Na$_4$Ge$_2$Se$_5$ (space group P$\bar{1}$) was studied in r²SCAN + spin-orbit coupling, where its spin-splitting energy ΔE (VB) equals 0.00 meV, its spin-splitting parameter α of the valence band equals 0.00 eV Å, its spin-orbit-induced spin splitting in the conduction band equals 0.00 meV and its spin-splitting coefficient α for conduction electrons equals 0.00 eV Å.
C$_{12}$H$_8$Cl$_2$N$_2$ (space group P2$_1$/c) was studied in r²SCAN + spin-orbit coupling, where its spin-splitting energy ΔE (VB) equals 0.00 meV, its spin-splitting parameter α of the valence band equals 0.00 eV Å, its spin-orbit-induced spin splitting in the conduction band equals 0.00 meV and its spin-splitting coefficient α for conduction electrons equals 0.00 eV Å.
Within r²SCAN + spin-orbit coupling, PbCdIn2Cl6 (space group P4mm) is found to have a spin-splitting energy ΔE (VB) of 0.00 meV, a spin-splitting parameter α of the valence band of 0.06 eV Å, a spin-orbit-induced spin splitting in the conduction band of 93 meV and a spin-splitting coefficient α for conduction electrons of 0.45 eV Å.
Cs$_2$MoSe$_4$ (space group Pnma) was studied in r²SCAN + spin-orbit coupling, where its spin-splitting energy ΔE (VB) equals 0.00 meV, its spin-splitting parameter α of the valence band equals 0.00 eV Å, its spin-orbit-induced spin splitting in the conduction band equals 0.00 meV and its spin-splitting coefficient α for conduction electrons equals 0.00 eV Å.
Within r²SCAN + spin-orbit coupling, SrCa$_4$(PO$_4$)$_3$F (space group P6$_3$) is found to have a spin-splitting energy ΔE (VB) of 1 meV and a spin-orbit-induced spin splitting in the conduction band of 0.00 meV.
C$_8$H$_{16}$Au$_2$N$_8$Pt (space group P$\bar{1}$) was studied in r²SCAN + spin-orbit coupling, where its spin-splitting energy ΔE (VB) equals 0.00 meV, its spin-splitting parameter α of the valence band equals 0.00 eV Å, its spin-orbit-induced spin splitting in the conduction band equals 0.00 meV and its spin-splitting coefficient α for conduction electrons equals 0.00 eV Å.
BaVSbO6 (space group P-31c) was studied in r²SCAN + spin-orbit coupling, where its spin-splitting energy ΔE (VB) equals 0.00 meV, its spin-splitting parameter α of the valence band equals 0.00 eV Å, its spin-orbit-induced spin splitting in the conduction band equals 0.00 meV and its spin-splitting coefficient α for conduction electrons equals 0.00 eV Å.
C18H18N2O6 (space group P-1) was studied in r²SCAN + spin-orbit coupling, where its spin-splitting energy ΔE (VB) equals 0.00 meV, its spin-splitting parameter α of the valence band equals 0.00 eV Å, its spin-orbit-induced spin splitting in the conduction band equals 0.00 meV and its spin-splitting coefficient α for conduction electrons equals 0.00 eV Å.
Within r²SCAN + spin-orbit coupling, CaI$_2$·2H$_2$O (space group C2/m) is found to have a spin-splitting energy ΔE (VB) of 0.00 meV, a spin-splitting parameter α of the valence band of 0.00 eV Å, a spin-orbit-induced spin splitting in the conduction band of 0.00 meV and a spin-splitting coefficient α for conduction electrons of 0.00 eV Å.
Y$_2$BiGaS$_6$ (space group P2$_1$/m) was studied in r²SCAN + spin-orbit coupling, where its spin-splitting energy ΔE (VB) equals 0.00 meV, its spin-splitting parameter α of the valence band equals 0.00 eV Å, its spin-orbit-induced spin splitting in the conduction band equals 0.00 meV and its spin-splitting coefficient α for conduction electrons equals 0.00 eV Å.
C$_9$H$_{14}$CdKN$_3$O$_{10}$ (space group P$\bar{1}$) was studied in r²SCAN + spin-orbit coupling, where its spin-splitting energy ΔE (VB) equals 0.00 meV, its spin-splitting parameter α of the valence band equals 0.00 eV Å, its spin-orbit-induced spin splitting in the conduction band equals 0.00 meV and its spin-splitting coefficient α for conduction electrons equals 0.00 eV Å.
NbSbO$_4$ (space group Cm) was studied in r²SCAN + spin-orbit coupling, where its spin-splitting energy ΔE (VB) equals 3 meV and its spin-orbit-induced spin splitting in the conduction band equals 0.00 meV.
Within r²SCAN + spin-orbit coupling, SrSnOTe (space group Pnma) is found to have a spin-splitting energy ΔE (VB) of 0.00 meV, a spin-splitting parameter α of the valence band of 0.00 eV Å, a spin-orbit-induced spin splitting in the conduction band of 0.00 meV and a spin-splitting coefficient α for conduction electrons of 0.00 eV Å.
Within r²SCAN + spin-orbit coupling, Na3ZnB5O10 (space group #14) is found to have a spin-splitting energy ΔE (VB) of 0.00 meV, a spin-splitting parameter α of the valence band of 0.00 eV Å, a spin-orbit-induced spin splitting in the conduction band of 0.00 meV and a spin-splitting coefficient α for conduction electrons of 0.00 eV Å.
Bi$_2$MgZrO$_6$ (space group R3) was studied in r²SCAN + spin-orbit coupling, where its spin-splitting energy ΔE (VB) equals 17 meV, its spin-orbit-induced spin splitting in the conduction band equals 260 meV and its spin-splitting coefficient α for conduction electrons equals 1.0 eV Å.
Within r²SCAN + spin-orbit coupling, La$_3$NbO$_7$ (space group Cmcm) is found to have a spin-splitting energy ΔE (VB) of 0.00 meV, a spin-splitting parameter α of the valence band of 0.00 eV Å, a spin-orbit-induced spin splitting in the conduction band of 0.00 meV and a spin-splitting coefficient α for conduction electrons of 0.00 eV Å.
Ba2TeSe4 (space group P21/m) was studied in r²SCAN + spin-orbit coupling, where its spin-splitting energy ΔE (VB) equals 0.00 meV, its spin-splitting parameter α of the valence band equals 0.00 eV Å, its spin-orbit-induced spin splitting in the conduction band equals 0.00 meV and its spin-splitting coefficient α for conduction electrons equals 0.00 eV Å.
Within r²SCAN + spin-orbit coupling, NpO$_3$F$_2$ (space group C2/m) is found to have a spin-splitting energy ΔE (VB) of 0.00 meV, a spin-splitting parameter α of the valence band of 0.00 eV Å, a spin-orbit-induced spin splitting in the conduction band of 0.00 meV and a spin-splitting coefficient α for conduction electrons of 0.00 eV Å.
Within r²SCAN + spin-orbit coupling, Li12UN6 (space group R-3) is found to have a spin-splitting energy ΔE (VB) of 0.00 meV, a spin-splitting parameter α of the valence band of 0.00 eV Å, a spin-orbit-induced spin splitting in the conduction band of 0.00 meV and a spin-splitting coefficient α for conduction electrons of 0.00 eV Å.
Within r²SCAN + spin-orbit coupling, Ra$_2$CdO$_2$Cl$_2$ (space group C2/m) is found to have a spin-splitting energy ΔE (VB) of 0.00 meV, a spin-splitting parameter α of the valence band of 0.00 eV Å, a spin-orbit-induced spin splitting in the conduction band of 0.00 meV and a spin-splitting coefficient α for conduction electrons of 0.00 eV Å.
Within r²SCAN + spin-orbit coupling, C$_{12}$H$_{12}$CdI$_2$N$_2$ (space group C2/c) is found to have a spin-splitting energy ΔE (VB) of 0.00 meV, a spin-splitting parameter α of the valence band of 0.00 eV Å, a spin-orbit-induced spin splitting in the conduction band of 0.00 meV and a spin-splitting coefficient α for conduction electrons of 0.00 eV Å.
Within r²SCAN + spin-orbit coupling, BaGaPaO$_5$ (space group C2/c) is found to have a spin-splitting energy ΔE (VB) of 0.00 meV, a spin-splitting parameter α of the valence band of 0.00 eV Å, a spin-orbit-induced spin splitting in the conduction band of 0.00 meV and a spin-splitting coefficient α for conduction electrons of 0.00 eV Å.
Within r²SCAN + spin-orbit coupling, zinc fluorozirconate (ZnZrF$_6$) (space group R$\bar{3}$) is found to have a spin-splitting energy ΔE (VB) of 0.00 meV, a spin-splitting parameter α of the valence band of 0.00 eV Å, a spin-orbit-induced spin splitting in the conduction band of 0.00 meV and a spin-splitting coefficient α for conduction electrons of 0.00 eV Å.
Cs$_3$AcO$_3$ (space group Imma) was studied in r²SCAN + spin-orbit coupling, where its spin-splitting energy ΔE (VB) equals 0.00 meV, its spin-splitting parameter α of the valence band equals 0.00 eV Å, its spin-orbit-induced spin splitting in the conduction band equals 0.00 meV and its spin-splitting coefficient α for conduction electrons equals 0.00 eV Å.
CdI2-type silicon(IV) sulfide was studied in r²SCAN + spin-orbit coupling, where its spin-splitting energy ΔE (VB) equals 0.00 meV, its spin-splitting parameter α of the valence band equals 0.00 eV Å, its spin-orbit-induced spin splitting in the conduction band equals 0.00 meV and its spin-splitting coefficient α for conduction electrons equals 0.00 eV Å.
MFM-300(Sc) (C$_{16}$H$_8$O$_{10}$Sc$_2$) was studied in r²SCAN + spin-orbit coupling, where its spin-splitting energy ΔE (VB) equals 0.00 meV and its spin-orbit-induced spin splitting in the conduction band equals 0.00 meV.
Within r²SCAN + spin-orbit coupling, BiZrTaO$_6$ (space group P$\bar{3}$1c) is found to have a spin-splitting energy ΔE (VB) of 0.00 meV, a spin-splitting parameter α of the valence band of 0.00 eV Å, a spin-orbit-induced spin splitting in the conduction band of 0.00 meV and a spin-splitting coefficient α for conduction electrons of 0.00 eV Å.
Within r²SCAN + spin-orbit coupling, Hf$_3$GeO$_8$ (space group I$\bar{4}$2m) is found to have a spin-splitting energy ΔE (VB) of 0.00 meV and a spin-orbit-induced spin splitting in the conduction band of 140 meV.
Ag$_2$AlF$_5$ (space group Cmcm) was studied in r²SCAN + spin-orbit coupling, where its spin-splitting energy ΔE (VB) equals 0.00 meV, its spin-splitting parameter α of the valence band equals 0.00 eV Å, its spin-orbit-induced spin splitting in the conduction band equals 0.00 meV and its spin-splitting coefficient α for conduction electrons equals 0.00 eV Å.
K$_2$SeCl$_2$F$_4$ (space group I4/mmm) was studied in r²SCAN + spin-orbit coupling, where its spin-splitting energy ΔE (VB) equals 0.00 meV, its spin-splitting parameter α of the valence band equals 0.00 eV Å, its spin-orbit-induced spin splitting in the conduction band equals 0.00 meV and its spin-splitting coefficient α for conduction electrons equals 0.00 eV Å.
Within r²SCAN + spin-orbit coupling, NaAlNb(PO$_4$)$_3$ (space group R3c) is found to have a spin-splitting energy ΔE (VB) of 0.00 meV and a spin-orbit-induced spin splitting in the conduction band of 0.00 meV.
C$_{17}$H$_{22}$O$_5$S (space group P1) was studied in r²SCAN + spin-orbit coupling, where its spin-splitting energy ΔE (VB) equals 1 meV and its spin-orbit-induced spin splitting in the conduction band equals 1 meV.